| Formula | Space group | System | Theory | Remark | Result | observed |
|---|---|---|---|---|---|---|
| Ga2S2Te | I41md | +3% uniaxial strain along [100] | hybrid DFT (HSE06) | - | theoretical band gap 2.97 eV | - |
| Y₃Pt₂Ga | P4/mmm, tetragonal | - | PET-OMat-S (machine-learned potential) | - | lowest zone-center optical phonon frequency (negative if imaginary) 48.07 cm^-1 | - |
| ferroelectric LiNbO3 | R3c | - | DFT (r2SCAN) | - | theoretical band gap 3.98 eV | band gap 4.0 eV (approximate) |
| Ga₇As₆Sb | I-4m2, tetragonal | - | DFT (r2SCAN) | - | volume 23.6 Å3/atom | - |
| TiGeO₄ | Cmmm, orthorhombic | -0.75% [001] uniaxial strain | rigid-ion Morse (force field) | - | volume 9.9 Å3/atom | - |
| TaV₂Pd₉ | P-3m1, trigonal | - | DFT-PBEsol | - | volume 14.5 Å3/atom | - |
| CsCuC₂ | P4₂/mmc, tetragonal | - | SevenNet-l3i5+D3(BJ) (machine-learned potential) | - | volume 27.8 Å3/atom | - |
| Cd2SnS2Te | P3m1 | - | PET-MAD-S 1.6 (machine-learned potential) | - | lowest zone-center optical phonon frequency (negative if imaginary) 40.20 cm^-1 | - |
| ordered MnAl₀.₂₅In₀.₇₅ | I4/mmm, tetragonal | - | MACE-MPA-0 (machine-learned potential) | - | polycrystalline transverse sound velocity 2.376 km/s; Debye temperature from elastic wave velocities 309.1 K | - |
| ordered K₀.₅Li₀.₅BeSb | P-3m1, trigonal | - | DFT-PBEsol | - | lowest zone-center optical phonon frequency (negative if imaginary) 46.50 cm^-1; Tr(κL)/3 at 300 K 3.252 W/m-K; κph(300 K) perpendicular to the c axis 4.227 W/m-K; κL along the c axis at 300 K 1.302 W/m-K; direction-averaged lattice contribution to the thermal conductivity at 300 K with every element isotopically pure 3.273 W/m-K | - |
| Sb₂S₂Se | R-3m, rhombohedral | under 3 GPa | r2SCAN+D3(BJ) | without LO-TO splitting | maximum zone-center phonon frequency (no LO-TO splitting) 294 cm^-1 | - |
| Fr₃HBrCl | C2/m, monoclinic | - | hybrid DFT (HSE06) | - | theoretical band gap 3.52 eV | - |